zinc-blende GaP in F-43m, Sn on P's site, net spin 2 μB at charge +1 and 1 μB at charge 0 by DD-r2SCAN (remark: the spin is unsure; such values missed their lab check) -> vertical emission energy if radiative (electron capture at charge +1) 1.86 eV, vertical photoionization energy (electron release from charge 0) 2.25 eV, vertical emission energy if radiative (hole capture at charge 0) 0.11 eV, vertical photoionization energy (hole release from charge +1) 0.49 eV
amorphous GaZnO_x (Ga/Zn = 1/2), O atom (bonded to 1 Ga and 2 Zn at 1.82 to 1.98 Å), defect-free, quenched sample 7 by r2SCAN with semicore states (remark: such values missed their lab check; a learned potential made the glass; the sign means little, as η is near 1) -> quadrupole coupling C_Q of ¹⁷O 4.87 MHz
GaInO4Zn in P2/m, monoclinic, Co at the Ga position (Co(Ga)), Ga and Zn ordered in rows, charge -1, spin 3/2, about Cs symmetry, nucleus: O with 2 Zn at 1.94 Å, 1 Co at 2.00 Å and 1 Ga at 2.01 Å, 2.0 Å from the atom with the most spin by r2SCAN on HSE06 geometries -> quadrupole coupling eQVzz/h of ¹⁷O 0.78 MHz, net spin on the atom (in its Voronoi cell) 0.069 electrons
WO3 in P21/c, Be on W's site by HSE (remark: a charge may not be stable; the carriers may be the host's own; the host's gap is unsure) -> transition level above valence band (+2/+1) 0.21 eV, transition level below conduction band (+2/+1) 2.96 eV
freestanding Ga2O3 membrane with (100) faces and 6 cation layers, taken from the β polymorph (C2/m), indexed on a 12.2 × 3.0 × 5.8 Å cell, 2×1 cell, bare, doped with 2 Mg for Ga and 1 O vacancy per 35 Å² cell, dopants in the middle layers by r2SCAN+rVV10 (remark: not checked against measurements) -> mean change on doping in the bond vectors of cation layer 1 (counted from the surface, mean of both faces) 0.01 Å, mean change on doping in the bond vectors of cation layer 2 (counted from the surface, mean of both faces) 0.04 Å, mean change on doping in the bond vectors of cation layer 3 (counted from the surface, mean of both faces) 0.38 Å
amorphous phase of In-Ga-Zn-O with 2:3:1 cation stoichiometry, Ga atom (bonded to 4 O at 1.83 to 1.91 Å) (the lower in coupling of 2 such), defect-free, quenched sample 5 by LAK on r2SCAN geometries (remark: such values missed their lab check; a learned potential made the glass) -> quadrupole coupling C_Q of ⁷¹Ga -16.7 MHz
AlHF2* → AlF2* + H* on the Al-terminated Ni2Al3(10-11) surface by harmonic transition-state theory on rev-vdW-DF2 (remark: this method missed its lab check on barriers) -> log10 of the forward rate constant in s⁻¹ (200 °C) 8.3, log10 of the forward rate constant in s⁻¹ (300 °C) 9.2, log10 of the forward rate constant in s⁻¹ (400 °C) 9.8, log10 of the backward rate constant in s⁻¹ (300 °C, per site at unit coverages) 10.8, log10 of the reaction probability per collision from the gas (300 °C) 0.0
reaction Cu(dmap)2* + H* → Cu(dmap)* + Hdmap* on Al/Cu-terminated θ-CuAl2(101), Hdmap: 1-dimethylamino-2-propanol, dmap: 1-dimethylamino-2-propoxide by harmonic transition-state theory on rev-vdW-DF2 (remark: this method missed its lab check on barriers; the barrier may be far too high, as the path may not begin at the reactant's lowest pose; only an estimate, as no saddle converged) -> log10 of the backward rate constant in s⁻¹ (300 °C, per site at unit coverages) 3.9
reaction AlH(Cp)* → AlH* + (Cp)* on Al-terminated NiAl(100) by harmonic transition-state theory on rev-vdW-DF2 (remark: this method missed its lab check on barriers; an adsorbate's ring lies on the surface, and has nearly left its metal; the barrier may be far too high, as the path may not begin at the reactant's lowest pose; no saddle, as the path falls straight to the products) -> log10 of the forward rate constant in s⁻¹ (200 °C) 7.7, log10 of the forward rate constant in s⁻¹ (300 °C) 8.9, log10 of the forward rate constant in s⁻¹ (400 °C) 9.7
reactant complex (RC) for the ligand-exchange reaction Ir(CH3)F5 + Al(CH3)3 → Ir(CH3)2F4 + Al(CH3)2F in the gas phase, quartet by ωB97X-D3(BJ) -> Al-F distance (bond that the reaction forms) 1.73 Å, Al-F Mayer bond order (bond that the reaction forms) 0.77
CV in Fm-3m, cubic, interstitial O (O(i)), most stable site, O takes a site of C and pushes that atom out, O next to 6 V and 1 C, host C displaced off the lattice sites by r²SCAN (remark: run without spin, though r2SCAN would give the crystal moments) -> shortest O-V distance 2.09 Å, shortest O-C distance 2.40 Å, distance of O from the nearest ideal C site (a vacated one) 0.21 Å
substitutional Al at the Σ5(310)[001] symmetric tilt grain boundary in fcc Cu, one Al atom per 0.20 nm² of boundary, pulled along its normal at 0 K with the lateral lattice held, 40-site bicrystal 3.6 Å across at its narrowest with boundaries 12 Å apart by r²SCAN (remark: not checked against measurements; too small to tell from the scatter between runs) -> change in the ideal tensile strength from the clean boundary's 9.5 %
CNb in Fm-3m, cubic, Re diffusing interstitially by optB86b-vdW on r2SCAN geometries (remark: not checked against measurements) -> migration barrier (in all three dimensions) 0.75 eV, solution energy at the highest saddle (against bulk Re) 10.02 eV
reaction Ir(EtCp)(cod)* + O* → Ir(EtCp)* + cyclo[CH(O)CH2CH2CHCHCH2CH2CH]* on Ir(211), cod: 1,5-cyclooctadiene by r2SCAN+rVV10//rev-vdW-DF2 (remark: this method puts whole depositions too far uphill; an adsorbate's ring lies on the surface, and has nearly left its metal) -> reaction energy (each species adsorbed separately) -0.64 eV
atomic F adsorbate on Si-terminated t-WSi2(112) with 16.9 preadsorbed Si/nm², 1.24 nm² cell by rev-vdW-DF2 (remark: this method missed its lab check on clean surfaces; the surface itself rearranges; the layer rearranges into a lower form than its reference; the layer has a lower arrangement that the search missed) -> adsorption energy (negative if bound) -5.70 eV
anatase O2Ti in I41/amd, tetragonal, N–Mg defect pair (N(O)–Mg(Ti)), charge 0, spin 1/2, about Cs symmetry by r2SCAN on HSE06 geometries -> net spin on all the Mg atoms 0.00 electrons, net spin on all the N atoms 0.66 electrons, net spin on all the O atoms 0.35 electrons, net spin on all the Ti atoms -0.02 electrons